Calculated properties

Q: What does r2SCAN+rVV10 on rev-vdW-DF2 geometries give for an ordered monolayer of the thiol C6H6S (R-SH → RS* + ½ H2, R = phenyl) on clean Al(111) (remark: this kind of calculation missed its lab check)?
A: The packing density with the lowest energy per molecule among 3.63, 4.15 and 4.84 is 3.63 molecules/nm².

Q: What does rev-vdW-DF2 give for an ordered monolayer of the amine C6H7N (R-NH2 → RNH2*, R = phenyl) on bare Ni(111) (remark: this kind of calculation missed its lab check)?
A: The packing density with the lowest energy per molecule among 3.21, 3.85 and 4.81 is 3.21 molecules/nm².

Q: What does rev-vdW-DF2 give for an ordered monolayer of the thiol C6H6S (R-SH → RS* + ½ H2, R = phenyl) on bare CoSi2(111), ending in a Si-Co-Si trilayer (remark: this kind of calculation missed its lab check)?
A: The surface coverage giving the lowest energy per molecule, out of 3.28 and 4.1 is 3.28 molecules/nm².

Q: What does optB88-vdW on rev-vdW-DF2 geometries give for an ordered monolayer of the phosphonic acid C6H2F5O3P (R-PO(OH)2 → RPO3H* + ½ H2, R = pentafluorophenyl) on clean Rh(111) (remark: this kind of calculation missed its lab check)?
A: The packing density with the lowest energy per molecule among 2.68, 3.22 and 4.02 is 4.02 molecules/nm².

Task: estimate the r2SCAN+rVV10 on rev-vdW-DF2 geometries result for an ordered monolayer of the thiol C18H38S (R-SH → RS* + ½ H2, R = octadecyl) on bare (110)-oriented RuAl surface (remark: this kind of calculation missed its lab check; r2SCAN+rVV10's magnetism here may be an artefact).
Answer: packing density with the lowest energy per molecule among 3.19, 3.99 and 5.32 3.99 molecules/nm²

Task: estimate the r2SCAN+rVV10 on rev-vdW-DF2 geometries result for an ordered monolayer of the sulfonic acid C18H38O3S (R-SO3H → RSO3* + ½ H2, R = octadecyl) on clean Pt(111) (remark: this kind of calculation missed its lab check; at one density or more, includes a rearrangement of the surface).
Answer: packing density with the lowest energy per molecule among 3.75, 4.28 and 5 4.28 molecules/nm²

Q: What does BEEF-vdW on rev-vdW-DF2 geometries give for an ordered monolayer of the thiol C4H10S (R-SH → RS* + H*, R = butyl, H* on a surface anion) on bare (110)-oriented RuO2 surface (remark: this kind of calculation missed its lab check; r2SCAN+rVV10's magnetism here may be an artefact; at one density or more, without spin, though the layer may be magnetic)?
A: The packing density with the lowest energy per molecule among 2.55, 3.4 and 5.1 is 2.55 molecules/nm².

Task: estimate the optB88-vdW on rev-vdW-DF2 geometries result for an ordered monolayer of the alkene C6H12 (C-H* + R-CH=CH2 → C-CH2CH2R*, R = butyl) on diamond(111), with one H on each top C atom (remark: this kind of calculation missed its lab check).
Answer: packing density with the lowest energy per molecule among 3.65, 4.56 and 5.21 4.56 molecules/nm²

Q: What does optB88-vdW on rev-vdW-DF2 geometries give for an ordered monolayer of the silanetriol C6H7F9O3Si (O-H* + R-Si(OH)3 → O-Si(OH)2R* + H2O, R = 1H,1H,2H,2H-perfluorohexyl) on fully OH-capped 4H-SiC(0001) surface, one OH per topmost Si (remark: this kind of calculation missed its lab check; on the hexagonally stacked one of this polytype's two terraces; the silanes aren't cross-linked)?
A: The packing density with the lowest energy per molecule among 2.44, 3.05 and 3.49 is 3.05 molecules/nm².

Task: estimate the optB88-vdW on rev-vdW-DF2 geometries result for an ordered monolayer of the amine C12H27N (R-NH2 → RNH2*, R = dodecyl) on bare (100)-oriented MgO surface (remark: this kind of calculation missed its lab check).
Answer: packing density with the lowest energy per molecule among 3.25, 3.79 and 4.55 4.55 molecules/nm²

Task: estimate the r2SCAN+rVV10 on rev-vdW-DF2 geometries result for an ordered monolayer of C6H6O (R-OH → RO* + ½ H2, R = phenyl) on bare TiN(100) (remark: this kind of calculation missed its lab check; at one density or more, a ring has leant over, and binds through its carbons).
Answer: packing density with the lowest energy per molecule among 3.2, 3.74 and 4.48 3.20 molecules/nm²

Q: What does r2SCAN+rVV10 on rev-vdW-DF2 geometries give for an ordered monolayer of the aminosilane C16H37NSi (O-H* + R-SiMe2(NMe2) → O-SiMe2R* + HNMe2, R = dodecyl) on hydroxylated wurtzite ZnO(0001), with 5.6 bridging OH per nm² (remark: this kind of calculation missed its lab check; the polar slab has an unscreened field)?
A: The surface coverage giving the lowest energy per molecule, out of 2.22 and 2.77 is 2.77 molecules/nm².